Calculated properties

* gaseous VH(OEt)3, name: triethoxohydridovanadium: ωB97X-D3(BJ) largest O-V-O angle 121 degrees